According to PBE0-D3(BJ)//ωB97X-D3(BJ), the gas-phase electron-impact dissociative ionization MgCl(OH) + e⁻ → Cl⁺ + Mg(OH) + 2e⁻ (remark: not checked against measurements) has a reaction threshold energy from thermochemistry at 0 K of 17.64 eV. At the r2SCAN level, the Al site occupied by La in a stack of amorphous Al2O3 between two Mo(110) contacts with an extra 6.2 O per nm² (2.4 Å from the electrode's outermost atomic layer at interface 1, bonded to 5 O, 8.9×10¹³ cm⁻²) (remark: one site in one model) shows a number of electrons the electrode gains from the defect, from Bader analysis of 0.03, a shortest bond distance from the La atom, to a neighboring O of 2.21 Å and a qB(La), the net Bader charge of 1.98 e. At the r2SCAN ΔSCF on r2SCAN+rVV10 geometries level, a C atom (in C12H34N4Zr; bonded to 3 H and C; 5.1 Å above the adsorbate-free surface's top heavy atom) of reacted Zr(NEtMe)4 (turned into C12H34N4Zr (with H2 from the slab, on O)) on amorphous SiO2 with 4.1 OH per nm² (coverage 0.69 per nm²) (remark: its lab check passed, but had no case like this; one small patch, and a learned potential made the glass; the surface is metastable, as it has a lower form; other products may be lower) shows a binding energy Eb of the carbon 1s level with respect to the vacuum level of the surface without adsorbates (calibrated to one measured line) of 291.38 eV. According to optB88-vdW//rev-vdW-DF2, MoF6 adsorbate on the silicon-terminated (112) face of tetragonal-phase MoSi2 (remark: the same calculation in rev-vdW-DF2 missed its lab check on binding energies) has a ΔG_ads (harmonic approximation, 200 °C, 10 Pa) of -1.58 eV, a ΔG_ads (harmonic approximation, 300 °C, 10 Pa) of -1.36 eV and a ΔG_ads (harmonic approximation, 400 °C, 10 Pa) of -1.15 eV. At the r2SCAN on r2SCAN+rVV10 geometries level, Ge substituting for Al at the 180° domain wall on (11-20) in wurtzite AlN (armchair IDB with a defect of charge +1 per 107 Å² of wall, coherent flat-wall migration) (remark: not checked against measurements) shows a barrier to domain-wall motion in the defect-free reference, same wall area of 2.048 eV. According to HSE06 on r2SCAN geometries, an O atom (bonded to 1 In, 2 Ga and 1 Zn; 2.46 Å from the defect) at an O vacancy holding one H (charge +1; as H on metal; the missing O was bonded to 2 In, 1 Ga and 1 Zn; nearest metals In at 1.8 Å, Zn at 2.2 Å, Ga at 2.2 Å, In at 2.5 Å and Zn at 3.4 Å) in non-crystalline In–Ga–Zn oxide with [In]:[Ga]:[Zn] = 1:3:6 (remark: such values missed their lab check; a learned potential made the glass; includes a lasting rearrangement of the glass; the sign means little, as η is near 1) has a ¹⁷O quadrupole coupling constant (C_Q) of 2.94 MHz. At the r2SCAN ΔSCF on r2SCAN+rVV10 geometries level, an O atom (bonded to O, and to Ti of the surface; accepting an H bond from O; one of 2 alike) of intact adsorbed O3 on TiN(111) covered by 2/3 ML O + 1/3 ML OH, both on the N sites that continue the bulk lattice (adsorbed at a surface density of 1.08 × 10¹⁴ per cm²) (remark: its lab check passed, but had no case like this; an idealized termination; at best metastable, as a reacted form is lower; a bond of the surface opens) shows an EB(O 1s) (EF = 0, calibrated to one experimental line) of 531.36 eV. At the r2SCAN level, a Ga atom (bonded to 5 O at 1.91 to 1.96 Å) in amorphous In-Ga-O with In:Ga = 1:2 (quenched sample no. 2, free of defects) (remark: such values missed their lab check; a learned potential made the glass) shows a C_Q (e²qQ/h) of ⁷¹Ga of 15.6 MHz and a η (EFG) of 0.27. According to r2SCAN + Boltzmann transport, NbS [P-6m2] (remark: this method missed its lab check) has a phonon-limited electrical resistivity along a at 295 K of 23.3 μΩ-cm, a ρc(295 K), phonon-limited of 12.9 μΩ-cm and a ρph,avg at 295 K (average over directions) of 18.3 μΩ-cm. According to rev-vdW-DF2//r2SCAN+rVV10, the reaction 1/2 Cl2(g) → Cl(surface) on (100) face of cubic TaN carrying 15.6 adsorbed chlorine atoms per nm², with no adsorbates beforehand (surface unit cell of 0.77 nm²) (remark: not checked against measurements; a rebuilt layer, which a real surface needn't reach; r2SCAN+rVV10's magnetism here may be an artefact; the slab may be too thin; the starting surface has a lower form) has a mean energy change of the reaction on going from zero to this coverage of -2.16 eV and an incremental reaction energy, averaged from 10.4 per nm² up to this coverage of -1.78 eV. According to r2SCAN, a complex of a vacancy on the O sublattice and a F substitutional on O in baddeleyite-type HfO2 (first O site 4-coordinate by Hf, mean 2.20 Å, second O site 3-coordinate by Hf, mean 2.08 Å, spin-only moments 1 μB (charge 0) and 0 μB (charge -1)) (remark: such values missed their lab check) has a relaxation energy in charge state 0, from the equilibrium geometry of charge state -1 of 0.61 eV, a Huang–Rhys S of the final charge state 0 after a vertical transition at the geometry of charge state -1 of 15, an effective mode energy in charge state 0, one-dimensional 0/-1 configuration coordinate of 27 meV, a relaxation energy in charge state -1, from the equilibrium geometry of charge state 0 of 0.48 eV, a Huang–Rhys S of the final charge state -1 after a vertical transition at the geometry of charge state 0 of 11 and an effective mode energy in charge state -1, one-dimensional 0/-1 configuration coordinate of 25 meV. At the optB88-vdW//rev-vdW-DF2 level, the reaction Co(acac)3(g) + Si2Cl6(g) + 15/2 H2(g) → CoSi2(s) + 2 CH2CO(g) + 5 C2H4(g) + CO(g) + 6 HCl(g) + 3 H2O(g) (acac: acetylacetonate) (remark: this method missed its lab check, putting depositions too far uphill) shows a ΔEel for the reaction of 9.90 eV, a reaction free energy at 200 °C with each gas at 1 bar of 3.46 eV, a reaction free energy at 300 °C with each gas at 1 bar of 2.12 eV and a reaction free energy at 400 °C with each gas at 1 bar of 0.81 eV. At the r2SCAN+rVV10 level, a polar Pca2_1 HfO2(001) slab between the N faces of two VN(111) electrodes shorted together (d = 8 cation planes, B1-phase VN strained to be commensurate with the film, one domain, abrupt junctions, P referred to the cubic fluorite parent phase) (remark: not checked against measurements; an electrode reconstructed) shows a mid-film out-of-plane polarization as a fraction of the bulk value of 132 %. According to optB88-vdW//rev-vdW-DF2, the surface reaction AlBrCl* → AlBr* + Cl* on the Al-terminated γ-TiAl(110) surface (remark: the same calculation in rev-vdW-DF2 missed its lab check) has an activation energy from the adsorbed reactant of 0.32 eV. According to ωB97M-V//ωB97X-D3(BJ), gaseous TaF4(OiPr) (name: tetrafluoro(isopropoxo)tantalum) has a ΔE_relax (cation, neutral geometry → cation geometry) of -1.64 eV. According to PBE0-D3(BJ)//ωB97X-D3(BJ), the O⁻ + ReO⁺ ion-pair channel of gas-phase ReO2 under electron impact (remark: not checked against measurements; a ground state's spin is unsure) has a reaction threshold energy from thermochemistry at 0 K of 13.74 eV. At the RPBE//rev-vdW-DF2 level, the dissociation of adsorbed SiHCl into adsorbed SiH and Cl on Ir(111) shows an activation energy from the adsorbed reactant of 0.19 eV. At the transition-state theory on r2SCAN+rVV10 level, the etch step (*Ge)2(*SiH)Ge(OH) + H2O(g) → (*Ge)(*SiH)Ge(OH)2 + *GeH (H2O breaking the Ge-Ge back bond) on Si0.5Ge0.5(100)-(2×1), with one H on each dimer atom (1.22 nm² cell) (remark: this method missed its lab check on barriers; one random arrangement of the alloy) shows a log10 of the reaction rate per free site in s⁻¹ from the gas phase at 1 Torr and 25 °C of -16.2, a log10 of the reaction rate per free site in s⁻¹ from the gas phase at 1 Torr and 250 °C of -8.6, a log10 of the reaction rate per free site in s⁻¹ from the gas phase at 1 Torr and 600 °C of -4.4, a log₁₀[k(25 °C)/s⁻¹] for reaction from the adsorbed complex of -14.1, a log₁₀[k(250 °C)/s⁻¹] for reaction from the adsorbed complex of -3.5 and a log₁₀[k(600 °C)/s⁻¹] for reaction from the adsorbed complex of 2.2. At the PBEsol on rescaled r2SCAN geometries level, Cl trapped at a vacancy of Al in Ru2Al3 [I4/mmm] (the lowest of the inequivalent Al sites, Cl next to 4 Ru and 5 Al, including the vacancy's formation, Cl taken from Cl2 gas, removed Al referred to the pure element) (remark: not checked against measurements) shows an energy of solution ΔE_sol (ZPE not included) of 2.30 eV and a ZPE-corrected solution energy (ZPE from r2SCAN) of 2.34 eV. At the HSE06 on r2SCAN geometries level, an O atom (bonded to 2 In and 2 Zn; 3.82 Å from the defect) at interstitial H (charge +1; as a hydroxyl; nearest metals Zn at 2.5 Å, Zn at 2.6 Å, Zn at 2.6 Å, Zn at 2.7 Å and Zn at 2.7 Å) in amorphous In-Zn-O with In:Zn = 1:1 (remark: such values missed their lab check; a learned potential made the glass; the structure isn't a minimum in HSE06; includes a lasting rearrangement of the glass) shows a ¹⁷O quadrupole coupling constant (C_Q) of -2.05 MHz. According to r2SCAN+rVV10//rev-vdW-DF2, an adlayer of TiCp on Si-terminated TiSi(210) (axes b < c < a) (0.97 nm² surface supercell) (remark: not checked against measurements; may be too high, as it was run without spin) has an average formation energy per adsorbate at a coverage of 2.1 nm⁻², relative to bulk Ti and gas-phase CH4 and H2 of 4.77 eV and an average formation energy per adsorbate at a coverage of 4.1 nm⁻², relative to bulk Ti and gas-phase CH4 and H2 of 4.80 eV. At the rev-vdW-DF2//r2SCAN+rVV10 level, the reaction O-H* + Hf(NMe2)4 → O-Hf(NMe2)3* + HNMe2 (Hf(NMe2)4 = tetrakis(dimethylamido)hafnium) at a full inhibitor layer of butanal (bound by butanal + H* → C4H9O*; 3.0 per nm²), less one molecule per cell, on hydroxylated monoclinic ZrO2 (-111) surface with a bridging OH density of 4.5 nm⁻² (1.33 nm² surface unit cell) (remark: not checked against measurements) shows an energy of the adsorbed products relative to the separated reactants of -1.44 eV. At the RPBE//rev-vdW-DF2 level, the surface step CH3C(C)O* + O* → CH2C(C)O* + OH* on the (321) face of molybdenum shows an activation barrier with respect to the separately adsorbed reactants of 1.42 eV. At the r2SCAN-D4//ωB97X-D3(BJ) level, the NH2⁻ + SiH2 fragmentation channel in DEA to gaseous SiH2(NH2) (remark: not checked against measurements) shows a reaction threshold energy from thermochemistry at 0 K of 3.11 eV.